Simulation summary

Compound & Space group & System & Functional & Remark & Result \\
\hline
(101)-oriented α-cristobalite SiO$_{2}$ with a single-silanol surface concentration of 4.9 × 10¹⁴ cm⁻² & - & N atom (in C4H12NSi; bonded to H, C and Si; accepting an H bond from O, donating an H bond to O) of the adsorbed product of the step O-H* + SiH2(NHtBu)2 → O-SiH2(NHtBu)* + tBuNH2, areal coverage of 0.61 per square nanometer & r2SCAN ΔSCF on r2SCAN+rVV10 geometries & not checked against measurements; the product may have lower forms & core-level N 1s binding-energy shift (relative to N bonded to H, C and Si in gaseous SiH2(NHtBu)2) 0.50 eV; initial-state part of the N 1s shift (relative to N bonded to H, C and Si in gaseous SiH2(NHtBu)2) 1.16 eV; final-state (screening) part of the N 1s shift (relative to N bonded to H, C and Si in gaseous SiH2(NHtBu)2) -0.66 eV \\
Si$_{4}$O$_{5}$N$_{2}$-on-silicon system with (001) substrate orientation & - & N atom (bonded to 1 B at 1.53 Å and 2 Si at 1.70 to 1.72 Å; bonded to the added B; 2.1 Å into the amorphous Si4O5N2 from the interface) at a Si dangling bond (backed by two N and one O) with B in place of the Si (charge 0; 1.6 Å into the amorphous Si4O5N2 from the interface) in a stack & PBEsol ΔSCF on HSE06 geometries & atoms' shifts narrowly missed their lab check; one small model of the interface & ΔE$_{B}$(N 1s) relative to the same atom in the defect-free system -0.05 eV; initial-state component of the N 1s CLS vs. the same atom in the defect-free cell -0.05 eV; N 1s chemical shift due to final-state effects, relative to the same atom in the defect-free system 0.00 eV \\
wurtzite GaN & P63mc & P on N's site next to interstitial H, charge -1, atom: N with 4 Ga at 1.91 to 1.99 Å, 2.4 Å from the defect & r2SCAN ΔSCF & such values missed their lab check & N 1s core-level shift (CLS) referenced to the ideal bulk crystal -0.93 eV; N 1s BE shift due to initial-state effects, relative to the perfect lattice -0.88 eV; final-state contribution to the N 1s core-level shift relative to the perfect crystal -0.05 eV \\
ordered Hf$_{0.5}$Zr$_{0.5}$O$_{2}$ & #7 & N$_{i}$, polar orthorhombic phase, Hf and Zr in alternate (001) planes, charge -3, on the O site with 2 Zr at 2.04 to 2.16 Å and 1 Hf at 2.13 Å, atom: N with 2 Hf at 2.07 to 2.14 Å, 2 Zr at 2.10 to 2.24 Å and 4 O at 2.32 to 2.53 Å, part of the defect & PBEsol ΔSCF on r2SCAN geometries & such values missed their lab check; metastable, as the same atoms form a lower defect & N 1s core-level binding energy shift relative to substitutional N on the O site in charge state -1 -0.56 eV \\
(2×2)-O_fcc/Ir(111) at θ_O = 0.25 & - & N atom (bonded to N and C) of intact adsorbed benzotriazole, areal coverage of 0.98 per square nanometer & r2SCAN ΔSCF on r2SCAN+rVV10 geometries & not checked against measurements & core-level N 1s binding-energy shift (relative to N bonded to N and C in gaseous benzotriazole, after adding the adsorbate-free surface's work function) -0.73 eV; initial-state part of the N 1s shift (relative to N bonded to N and C in gaseous benzotriazole, after adding the adsorbate-free surface's work function) 1.86 eV; final-state (screening) part of the N 1s shift (relative to N bonded to N and C in gaseous benzotriazole, after adding the adsorbate-free surface's work function) -2.59 eV \\
pristine ruthenium (0001) substrate & - & N atom (bonded to 3 Ru of the surface) of adsorbed atomic N, areal coverage of 0.99 per square nanometer & RPBE ΔSCF on r2SCAN+rVV10 geometries & not checked against measurements & XPS chemical shift of N 1s vs. N bonded to 3 H in NH$_{3}$(g) (adsorbate-free surface work function added) -3.56 eV \\
SiO2 on Si3N4 & - & N atom (bonded to 1 H at 1.01 Å and 2 Si at 1.71 to 1.74 Å; 2.9 Å into the amorphous Si3N4 from the interface) in a stack & PBEsol ΔSCF on HSE06 geometries & atoms' shifts narrowly missed their lab check; one small model of the interface & N 1s chemical shift from the average binding energy in the bulk-like region of the amorphous Si$_{3}$N$_{4}$ 0.32 eV; initial-state (IS) term of the N 1s core-level shift (CLS) with the mean line inside the amorphous Si$_{3}$N$_{4}$ taken as zero -0.13 eV; final-state contribution to the N 1s core-level shift relative to the mean line inside the amorphous Si$_{3}$N$_{4}$ 0.45 eV \\
BN & F-43m & C on N's site, charge -1, atom: N with 4 B at 1.54 to 1.59 Å, 2.6 Å from the defect & HSE06 ΔSCF on r2SCAN geometries & such values missed their lab check & N 1s core-level shift (CLS) referenced to the ideal bulk crystal -0.84 eV \\
bare CoSi2(111), ending in a Si-Co-Si trilayer & - & N atom (bonded to 2 H and C, and to Si of the surface) of intact adsorbed MeNH2, coverage 0.91 per nm² & PBEsol ΔSCF on r2SCAN+rVV10 geometries & not checked against measurements & core-level N 1s binding-energy shift (relative to N bonded to 2 H and C in gaseous MeNH2, after adding the adsorbate-free surface's work function) 0.97 eV \\
clean RuAl(110) & - & N atom (bonded to H and 2 Si) of intact adsorbed SiMe3(NHSiMe3), areal coverage of 1.00 per square nanometer & PBEsol ΔSCF on r2SCAN+rVV10 geometries & not checked against measurements; at best metastable, as a reacted form is lower & core-level N 1s binding-energy shift (relative to N bonded to H and 2 Si in gaseous SiMe3(NHSiMe3), after adding the adsorbate-free surface's work function) -0.60 eV \\
beta-Si3N4 & P63/m & Ge on Si's site, charge 0, atom: N with 2 Si at 1.72 Å and 1 Ge at 1.82 Å, 1.8 Å from the defect & PBEsol ΔSCF on r2SCAN geometries & such values missed their lab check & N 1s core-level shift relative to the same site in the perfect crystal -0.01 eV; N 1s binding energy minus its site-averaged value in the defect-free lattice 0.09 eV \\
SiO$_{2}$ on polar-face Al$_{0.25}$Ga$_{0.75}$N & - & N atom (bonded to 1 H at 1.02 Å, 2 Al at 1.90 Å and 1 Ga at 1.95 Å; 0.9 Å into the Al0.25Ga0.75N from the interface at the N face (000-1) of Al0.25Ga0.75N) in a stack & PBEsol ΔSCF on HSE06 geometries & atoms' shifts narrowly missed their lab check; one small model of the interface & N 1s core-level shift with respect to the mean binding energy in the Al$_{0.25}$Ga$_{0.75}$N interior 0.68 eV; N 1s core-level shift in the initial-state approximation, referenced to the mean line inside the Al$_{0.25}$Ga$_{0.75}$N -0.12 eV; final-state (relaxation) component of the N 1s chemical shift referenced to the mean peak position inside the Al$_{0.25}$Ga$_{0.75}$N 0.80 eV \\